Computed values

Ti3N2 (space group R-3c) by r2SCAN (remark: metallic, and in good metals electrons carry most of the heat) → electron thermal conductivity ke at room temperature (WF law) 17 W/(m K), K/μ 1.68, longitudinal acoustic velocity 9.19 km/s, transverse elastic wave velocity vt 5.29 km/s, mean acoustic wave velocity 5.88 km/s, T_Debye 784 K, minimum lattice thermal conductivity κ_min 2.2 W/(m K)
CsTlHgCl4 (space group P21/m) by HSE06 → calculated smallest direct gap 3.97 eV, calculated band-gap energy (incl. SOC) 3.86 eV, calculated minimum direct band gap with spin-orbit coupling 3.92 eV
Ti2Ir5AlB2 (space group P4/mbm) by r2SCAN → Ti 3d partial density of states at the Fermi level per eV per Ti atom 0.73, Ir 5d partial density of states at the Fermi level per eV per Ir atom 0.42, Al 3p partial density of states at the Fermi level per eV per Al atom 0.090, B 2p partial density of states at the Fermi level per eV per B atom 0.069
Sr9Cu2Zn4O14 (space group C2/m) by r2SCAN → m*h,b 7.1 m₀, hole eff. mass (a direction) 14 m₀
B27 HfB by r2SCAN → imaginary part of the interband dielectric function at 0.5 eV 20, imaginary part of the interband dielectric function at 0.75 eV 15, imaginary part of the interband dielectric function at 1 eV 9.5, imaginary part of the interband dielectric function at 1.25 eV 8.8, imaginary part of the interband dielectric function at 1.5 eV 11, imaginary part of the interband dielectric function at 2 eV 14
ZnWF6 (space group R-3) by r2SCAN+U → slope of Eg versus pressure -34.6 meV/GPa, calculated slope of Eg versus the natural logarithm of volume 0.83 eV, calculated direct-gap volume deformation potential aV 0.49 eV, d ln μ/d ln V of the magnetic moment μ 0.00, incompressibility K 23.9 GPa
C12H15Cl3 (space group P-1) by r2SCAN+rVV10 → hole effective mass at 4° from the b axis 0.98 m₀, hole effective mass along a direction 27° from [011] 4.9 m₀, mh* normal to the bc plane 35 m₀
La3Bi2Te (space group P-3m1) by r2SCAN+rVV10 → cell volume per atom 35.5 Å³/atom
LiCaNb2O6F (space group I-4m2) by HSE06 → calculated band gap 3.41 eV
Sc3CoIr2 (space group P-3m1) by r2SCAN → shear modulus of elasticity 74.0 GPa, tensile modulus 191 GPa, Poisson coefficient 0.29, density 9.81 g/cm^3, incompressibility K 151 GPa, universal anisotropic index 0.02
V6AlSb (space group Pm-3) by r2SCAN → V 3d partial density of states at the Fermi level per eV per V atom 1.23, Al 3p partial density of states at the Fermi level per eV per Al atom 0.24, Sb 5s partial density of states at the Fermi level per eV per Sb atom 0.015, Sb 5p partial density of states at the Fermi level per eV per Sb atom 0.12
K4AmO4 (space group C2/m) by r2SCAN → m*h,b 0.42 m₀, hole effective mass mh* at 3° from [100] 29 m₀
NaY(NH2)4 (space group Cc) by r2SCAN + SOC → VB spin splitting 1 meV, CB spin splitting 0.00 meV
CsLiCl2 (space group C2/c) by HSE06 → calculated smallest direct gap 6.67 eV, calculated band-gap energy (incl. SOC) 6.64 eV
Ba10Sb4O3 (space group I4/mmm) by r2SCAN+rVV10 → first-neighbor distance r(Ba–O) 2.67 angstrom, first-neighbor distance r(Ba–Sb) 3.49 angstrom
Na3AcO3 (space group Pm-3m) by r2SCAN → mean Bader charge on sodium atoms 0.84 e, mean Bader charge on actinium atoms 2.16 e, mean Bader charge on oxygen atoms -1.56 e